Calculated properties

Q: What does r2SCAN meta-GGA give for Al3 Ni2 in I4/mmm?
A: The bulk modulus is 155 GPa.

Task: estimate the r2SCAN+rVV10 result for Mn1 N2 O6 in Pa-3.
Answer: bulk modulus 36 GPa

Q: What does r2SCAN meta-GGA give for Sn5 Te6 in R-3m?
A: The bulk modulus is 29 GPa.

Task: estimate the r2SCAN meta-GGA result for Dy2 Ge2 Ru1 in C2/m.
Answer: bulk modulus 106 GPa

Task: estimate the r2SCAN meta-GGA result for Ni5GaAl2 in Cmmm.
Answer: bulk modulus 189 GPa

Task: estimate the r2SCAN meta-GGA result for Hf4ZrN6 in Cmcm.
Answer: bulk modulus 242 GPa

Q: What does DFT (PBEsol) give for As2 O6 Pd1 in P-31m?
A: The bulk modulus is 163 GPa.

Task: estimate the r2SCAN meta-GGA result for In2 Nb5 in I4/mmm.
Answer: bulk modulus 146 GPa

Task: estimate the r2SCAN+rVV10 result for Al4 K1 Na3 Te6 in C2/m.
Answer: bulk modulus 25 GPa

Q: What does r2SCAN+rVV10 give for Be3 Te4 Zn1 in R3m?
A: The bulk modulus is 58 GPa.

Task: estimate the r2SCAN meta-GGA result for As4 Mo1 Ta4 in I4/m.
Answer: bulk modulus 139 GPa

Q: What does r2SCAN+D4 give for Ga1 Si1 Te1 in R-3m?
A: The bulk modulus is 33 GPa.

Q: What does DFT (PBEsol) give for CrTi15N16 in Im-3m?
A: The bulk modulus is 298 GPa.

Q: What does r2SCAN+rVV10 give for GaAlP2 in P-4m2?
A: The bulk modulus is 91 GPa.

Q: What does r2SCAN meta-GGA give for antiperovskite Lu3InN?
A: The bulk modulus is 104 GPa.

Q: What does r2SCAN meta-GGA give for Ga2 La2 Pd3 in Cmcm?
A: The bulk modulus is 93 GPa.

Q: What does r2SCAN+U give for Cr1 Fe3 O16 V4 in P2/m?
A: The bulk modulus is 103 GPa.

Q: What does r2SCAN meta-GGA give for Co4 Si7 Ta4 in I4/mmm?
A: The bulk modulus is 237 GPa.

Q: What does r2SCAN meta-GGA give for Ba23 O32 Rb1 Sr8 in P4/mmm?
A: The bulk modulus is 77 GPa.

Task: estimate the r2SCAN+rVV10 result for Ag(C6H6)(ClO4) in Cmcm.
Answer: bulk modulus 23 GPa

Q: What does r2SCAN meta-GGA give for Ca1 Dy1 Zn17 in R3m?
A: The bulk modulus is 88 GPa.

Task: estimate the r2SCAN meta-GGA result for Al1 Sc2 Zn2 in Cmmm.
Answer: bulk modulus 84 GPa

Task: estimate the r2SCAN meta-GGA result for C15 YIr2 in Fd-3m.
Answer: bulk modulus 214 GPa

Task: estimate the r2SCAN meta-GGA result for Mg2 Sb2 Sr1 in P-3m1.
Answer: bulk modulus 41 GPa

Task: estimate the r2SCAN meta-GGA result for Ir1 Te2 in C2/m.
Answer: bulk modulus 95 GPa
Experimentally, Ir1 Te2 (P-3m1) has a bulk modulus of 132 GPa.

Task: estimate the r2SCAN+U result for Co7 Hg1 O48 Sr16 Te8 in P-1.
Answer: bulk modulus 136 GPa

Q: What does r2SCAN meta-GGA give for Sc2Ge in Pnma?
A: The bulk modulus is 73 GPa.

Q: What does r2SCAN+U give for F6 Li2 W1 in P-31m?
A: The bulk modulus is 68 GPa.

Task: estimate the r2SCAN meta-GGA result for Nb6PdPt in Pm-3.
Answer: bulk modulus 206 GPa

Task: estimate the r2SCAN meta-GGA result for B4 Mn3 Mo1 in Pm.
Answer: bulk modulus 242 GPa

Q: What does r2SCAN meta-GGA give for K2 Mo1 S4 in Pnma?
A: The bulk modulus is 17 GPa.

Task: estimate the r2SCAN meta-GGA result for La2 P3 Pd6 in P-62m.
Answer: bulk modulus 129 GPa